| compound | space group | theory | result |
|---|---|---|---|
| francium cesium rhodium fluoride FrCsRhF₅ | Pmmm | DFT (PBEsol) | formation energy from the elements -2.20 eV/atom |
| GeHf₃O₈ | P2/m | BLYP | calculated lowest direct band-gap energy E_dir 1.967 eV |